r2SCAN predicts that Ni substituting for Zr in c-Zr3N4 [I-43d] (1 in 12) (remark: doubtful) has a net spin magnetic moment per cell of 1.132 μB and a maximum site-projected spin moment of 1.005 μB. r2SCAN+SOC gives the (100) surface of Cu8In [I4/mmm] (7.8 Å film) (remark: doubtful) a density of states N(E) averaged over approximately E_F ± 0.2 eV of 0.269 states/eV per atom. MACE-MPA-0 (machine-learned potential) predicts that Pd4MnPt5Ni4 [#38] has a Debye temperature from elastic wave velocities of 314.2 K. HSE06 predicts that the (110) MgCu2In surface [#225] (8.9 Å thick) (remark: doubtful) has a workfunction of 4.1 eV.